DFT results

Si4CGe3 in Pm, S substituting for C (site 2 of 2), 1 in 4
functional: PBE
substitution energy E_sub: -1.38 eV

monoclinic Ge5Si in Cm, substitutional P on the Si site (P_Si), +1.5% biaxial strain in the (11-20) plane (cubic {110}), 1 in 4 substituted
functional: PET-MAD-S 1.6 (machine-learned potential)
substitution energy E_sub: 0.41 eV